BEEF-vdW predicts that the (1 0 0) face of AgLa6Mg5 (space group Cmmm) (film 8.2 angstroms in thickness) has a work function Φ of 3.36 eV.
PBEsol predicts that the (10-10) face of PdIr2Cr (space group R-3m) (film 7.7 angstroms in thickness) has a work function Φ of 4.97 eV.
r²SCAN predicts that a thin film exposing the (10-11) face of AgPt (film thickness ca. 9 Å, Miller–Bravais indices {20-21} in the underlying hexagonal lattice) has a work function Φ of 4.62 eV.
HSE06 gives the (0 0 1) face of Pd7Fe2 (space group Fmmm) (film 11.6 angstroms in thickness) a work function Φ of 4.65 eV.
PBEsol predicts that the (1 0 0) face of TiZr3N4 (space group I4/mmm) (film 4.5 angstroms in thickness) has a work function Φ of 2.54 eV.
PBEsol+SOC predicts that the (0 1 0) face of NiCo4 (space group Immm) (film 3.5 angstroms in thickness) has a work function Φ of 4.82 eV.
vdW-DF3-opt2 predicts that the (1 0 0) face of Pd2Sr2Ba (space group Cmc2_1) (film 8.9 angstroms in thickness) has a work function Φ of 2.79 eV.
r²SCAN gives the (1 0 0) face of NiFeHf6 (space group I4/mmm) (film 8.9 angstroms in thickness) a work function Φ of 3.83 eV.
PBEsol gives the (1 1 0) face of InPd4Y5 (space group P4/mmm) (film 4.9 angstroms in thickness) a work function Φ of 3.13 eV.
PBEsol predicts that the (11-20) surface of Ti3TaC2N2 (space group R-3m) (4.6 Å film) has a work function Φ of 3.78 eV.
r²SCAN gives the (0 0 1) face of Cu2AgAu2Pd2 (space group C2/m) (film 5.9 angstroms in thickness) (remark: doubtful) a work function Φ of 4.60 eV.
PBEsol predicts that the (001) surface of ScZnIn2 (space group Cmcm) (12.4 Å film) has a work function Φ of 3.99 eV.
HSE06 predicts that the (1 0 1) face of Pt5YMg4 (space group P4/mmm) (film 9.8 angstroms in thickness) has a work function Φ of 3.80 eV.
r²SCAN gives the (1 1 1) face of fluorite-type Ga2Au (film 3.5 angstroms in thickness) (remark: doubtful) a work function Φ of 4.27 eV.
LDA gives the (0 0 1) face of NiLaGe2 (space group Pnma) (film 5.2 angstroms in thickness) a work function Φ of 3.72 eV.
r²SCAN+D3(BJ)-ATM gives the (1 1 0) face of In2Ca2Sr2N (space group I4_1/amd) (film 7.3 angstroms in thickness) a work function Φ of 2.44 eV.
r²SCAN gives the (0 0 1) face of Zr2MgN3 (space group Pnma) (film 4.8 angstroms in thickness) a work function Φ of 2.86 eV.
PBEsol gives the (1 1 0) face of Ga6ZnCa2 (space group C2/m) (film 15.1 angstroms in thickness) a work function Φ of 3.33 eV.
r²SCAN gives the (0001) face of CoIr2Ti4 (space group R-3m) (film 13.8 angstroms in thickness) a work function Φ of 3.04 eV.
rev-vdW-DF2 predicts that the (0 0 1) face of Al2AuMg8 (space group Immm) (film 7.1 angstroms in thickness) has a work function Φ of 4.30 eV.
mBEEF predicts that the (110) surface of TaCuZn2 (space group P4mm) (4.0 Å film) has a work function Φ of 4.14 eV.
optB88-vdW gives the (10-10) face of GaNiHf (space group P-62m) (film 11.8 angstroms in thickness) a work function Φ of 4.22 eV.
HSE06 predicts that a (111) film of Ag3ZnIn8 (about 11 Å thick, with Sn for the outermost In) has a work function Φ of 4.30 eV.
rMS-RPBEl gives the (11-20) surface of CaAu2AgAl2 (space group P-3m1) (11.1 Å film) a work function Φ of 4.08 eV.
HISS+SOC gives a thin film exposing the (110) face of InNiPdY (about 9 Å thick, with tin in place of the outermost indium) a work function Φ of 3.23 eV.
LDA predicts that the (010) surface of Ni2AlP (space group P21/c) (8.2 Å film) has a work function Φ of 4.78 eV.
PBEsol predicts that the (100) surface of TiPtPdAu (space group I-4m2) (3.9 Å film) has a work function Φ of 5.15 eV.
HSE06 gives the (10-10) face of Sn3PtIr2La3 (space group P-62m) (film 19.4 angstroms in thickness) a work function Φ of 2.75 eV.
HSE06 predicts that the (1 0 1) face of PtRh4Ti5 (space group P4/mmm) (film 5.7 angstroms in thickness) has a work function Φ of 4.04 eV.
r²SCAN predicts that the (0 1 0) face of Ag2Au6Ge (space group Cmmm) (film 21.1 angstroms in thickness) has a work function Φ of 4.90 eV.
PBEsol gives the (1 1 0) face of Au4MnY (space group P4/mmm) (film 7.5 angstroms in thickness) a work function Φ of 4.19 eV.
HSE06 predicts that a thin film exposing the (100) face of Co2IrHf2 (roughly 10 angstroms thick, using the ordered phase's crystallographic axes) (remark: doubtful) has a work function Φ of 3.32 eV.